First-principles data

Task: estimate the r2SCAN result for bismuth aluminum oxide (Bi₃Al₅O₁₂) in Ia3̄d.
Answer: crystallographic density Dx 6.86 g/cc, decomposition energy (negative if stable) 59 meV per atom and atomisation energy per atom 5.46 eV per atom

Q: What does rev-vdW-DF2 give for HoO(NO₃) in Aem2?
A: The crystallographic density Dx is 5.46 g/cc and the decomposition energy (negative if stable) is 28 meV per atom.

Q: What does r2SCAN give for Mn4Fe3Al in Immm?
A: The crystallographic density Dx is 6.75 g/cc, the decomposition energy (negative if stable) is 42 meV per atom, the atomisation energy per atom is 3.87 eV per atom and the D(EF) is 0.53 per eV per atom.

Q: What does r2SCAN give for Ru₃Ir intermetallic in P6₃/mmc?
A: The crystallographic density Dx is 15.07 g/cc, the decomposition energy (negative if stable) is -11 meV per atom, the atomisation energy per atom is 6.55 eV per atom and the D(EF) is 0.74 per eV per atom.

Task: estimate the r2SCAN result for Sr₃CaHg intermetallic in Cm.
Answer: crystallographic density Dx 3.77 g/cc, decomposition energy (negative if stable) 5 meV per atom, atomisation energy per atom 1.84 eV per atom and D(EF) 0.73 per eV per atom

Q: What does r2SCAN+U give for CuZn₂(AsO₄)₂ in P1̄?
A: The crystallographic density Dx is 5.03 g/cc and the decomposition energy (negative if stable) is -17 meV per atom.
In the lab, it shows a density of 5.23 g/cm³ (stranskiite).

Task: estimate the r2SCAN result for Cr4GeS8 in F-43m.
Answer: crystallographic density Dx 3.71 g/cc, decomposition energy (negative if stable) 18 meV per atom and atomisation energy per atom 4.05 eV per atom

Task: estimate the r2SCAN result for Sc6TeSe2 in P21/c.
Answer: crystallographic density Dx 4.46 g/cc, decomposition energy (negative if stable) 165 meV per atom, atomisation energy per atom 4.46 eV per atom and D(EF) 0.74 per eV per atom